[B2GP-PLYP-D3(BJ)//ωB97X-D3(BJ)] gaseous GeMe3(OtBu), name: (tert-butoxy)trimethylgermane (remark: not checked against measurements): vertical ionization energy = 9.20 eV, adiabatic ionization energy (AIE) = 8.67 eV
[DFT-r2SCAN] NiSi in Pnma, substitutional Al on the Si site (Al_Si) (remark: not checked against measurements): solution energy of Al relative to bulk Al and bulk Si = -0.17 eV
[optB88-vdW//rev-vdW-DF2] reaction CHOH* → CH* + OH* on Ni-terminated δ-Ni2Si(100) (axes b < a < c) (remark: not checked against measurements): reaction energy with each species adsorbed separately = -0.71 eV
[PW6B95-D3(BJ)//ωB97X-D3(BJ) (ωB97X-V for some structures)] the gas-phase oxidative addition Ru(cymene) + SiH2Cl2 → Ru(SiH2Cl)(cymene)Cl, cymene: p-cymene (remark: the same calculation in ωB97M-V missed its lab check on transition metals' reaction enthalpies): ΔH_rxn at 298 K = -220.7 kJ/mol